Simulation summary

Q: What does DFT-PBEsol give for AuCs$_{2}$H (R$\bar{3}$m) (remark: without LO-TO splitting)?
A: The highest Γ-point phonon frequency is 502 cm⁻¹.

Q: What does MS1 give for WN$_{2}$ (tungsten dinitride) (Fd$\bar{3}$m) ((001) in-plane biaxial strain of +1.2%)?
A: The total energy per atom referenced to zero strain is 2.269 meV atom⁻¹ and the half-trace of the in-plane stress tensor (compression negative) is 1.252 GPa.

Task: estimate the SevenNet-l3i5 (machine-learned potential) result for ordered Ga$_{0.4}$Al$_{0.6}$P$_{0.6}$Sb$_{0.4}$ (R3m) (with the lattice vectors of Ga$_{2}$Al$_{3}$P$_{3}$As$_{2}$) (remark: without LO-TO splitting).
Answer: highest Γ-point phonon frequency 424 cm⁻¹

Task: estimate the DFT-PBEsol result for ordered Sr$_{0.5}$Ca$_{1.5}$Pt$_{3}$Cu (R3m).
Answer: near-Fermi-level density of states (DOS, window half-width ≈ 0.4 eV) 0.490 states/eV per atom, arithmetic mean of the Voigt and Reuss shear moduli 54.86 GPa, Hill Young's modulus E$_{H}$ 144.1 GPa, maximum zone-centre vibrational frequency of the computational cell 242.9 cm⁻¹, ΔH$_{mix}$ relative to Ca$_{2}$Pt$_{3}$Cu (R$\bar{3}$m) and Sr$_{2}$Pt$_{3}$Cu (R$\bar{3}$m) 4.143 meV atom⁻¹ and Poisson's ratio from the Hill-averaged bulk and shear moduli 0.313

Q: What does DFT-HSE06 give for BiLaO$_{2}$Se (P2$_{1}$/m)?
A: The atomic volume is 21.1 Å³/atom.

Q: What does DFT-PBEsol give for ordered Ga$_{2.5}$Al$_{0.5}$As$_{2}$Bi (P3m1)?
A: The arithmetic mean of the Voigt and Reuss shear moduli is 26.81 GPa, the Hill Young's modulus E$_{H}$ is 69.50 GPa, the c$_{11}$ is 92.55 GPa, the c$_{12}$ is 41.87 GPa, the c$_{13}$ is 31.85 GPa and the c$_{33}$ is 115.5 GPa.

Task: estimate the GW (G0W0@HSE06) result for Cd$_{3}$PbSe$_{2}$Te$_{2}$ (Amm2).
Answer: calculated direct band gap 2.213 eV

Task: estimate the DFT-r2SCAN result for ordered Ge$_{0.5}$Si$_{2}$Sn$_{0.5}$C$_{2}$ (I$\bar{4}$) (uniaxial strain ε = -0.75% along [001]).
Answer: atomic volume 13.1 Å³/atom

Task: estimate the PET-OMAD-S (machine-learned potential) result for Mo$_{2}$V$_{3}$ (I4/mmm) (remark: without LO-TO splitting).
Answer: highest Γ-point phonon frequency 279 cm⁻¹

Q: What does r2SCAN+rVV10 give for Sc$_{4}$SeS$_{3}$Cl$_{4}$ (Fmm2)?
A: The atomic volume is 23.4 Å³/atom.

Task: estimate the PBEsol+DMFT result for MnBa$_{2}$TeO$_{6}$ (Fm$\bar{3}$m) (remark: not the ground state).
Answer: calculated E$_{g}$ 2.37 eV

Task: estimate the DFT-HSE06 result for ordered Cd$_{0.2}$Hg$_{0.4}$Zn$_{0.4}$S (I$\bar{4}$m2) (remark: without LO-TO splitting).
Answer: highest Γ-point phonon frequency 309 cm⁻¹

Q: What does DFT-PBEsol give for Ca<sub>2</sub>ScTaO<sub>6</sub> (P4/mmm, No. 123)?
A: The calculated direct band gap is 2.793 eV.

Q: What does PBEsol+D3(BJ) give for ordered HgS$_{0.4}$Te$_{0.6}$ (Imm2) (remark: doubtful: it includes the strain energy of another functional's geometry)?
A: The formation enthalpy is -0.12 eV per atom.

Q: What does SCAN+rVV10 give for IrRuTiMg (Imm2)?
A: The atomic volume is 14.2 Å³/atom.

Task: estimate the DFT-PBEsol result for Au$_{2}$S (gold(I) sulfide) (Pn$\bar{3}$m) (at 4 GPa) (remark: without LO-TO splitting).
Answer: highest Γ-point phonon frequency 438 cm⁻¹